gaseous Fe(CO)3(PH3), name: tricarbonyl(phosphine)iron by ωB97M-V//ωB97X-D3(BJ) (remark: a ground state's spin is unsure) -> singlet–triplet splitting ΔEST (singlet minus triplet, no ZPE) 0.54 eV
a-SiO₂ slab with 4.1 surface OH per nm², reaction O-H* + Ru(EtCp)(dmpd) → O-Ru(EtCp)* + Hdmpd (Ru(EtCp)(dmpd) = (2,4-dimethylpentadienyl)(ethylcyclopentadienyl)ruthenium) at a full inhibitor layer of (dimethylamino)trimethylsilane (bound by SiMe3(NMe2) + H* → SiC3H9* + C2H7N; 2.8 per nm²), 1.45 nm² supercell by HSE06-D3(BJ)//r2SCAN+rVV10 (remark: not checked against measurements; from a constrained structure, not a true saddle; one patch of a glass that a learned potential made; the slab has a lower form) -> ΔE‡ relative to the separated reactants 2.39 eV, transition-state energy relative to the adsorbed state 3.00 eV, change in transition-state energy due to the inhibitor (inhibited − uninhibited, most favorable site on each) 2.95 eV
splitting of surface-bound SiCl₂N(C(CH₃)(NCH₃))(CH₃) into surface-bound SiClN(C(CH₃)(NCH₃))(CH₃) and one chlorine adatom on the CsCl-type RuSi(110) face terminated by both ruthenium and silicon by RPBE//rev-vdW-DF2 -> ETS − EIS, with the adsorbed reactant as initial state 1.15 eV
Hf/N-terminated HfN(100) with adsorbed C₂H₆ by optB88-vdW//rev-vdW-DF2 (remark: the same calculation in rev-vdW-DF2 missed its lab check on binding energies; the program warned about an electronic state) -> harmonic Gibbs free energy of adsorption at 10 Pa and 200 °C 0.66 eV, harmonic Gibbs free energy of adsorption at 10 Pa and 300 °C 0.86 eV, harmonic Gibbs free energy of adsorption at 10 Pa and 400 °C 1.06 eV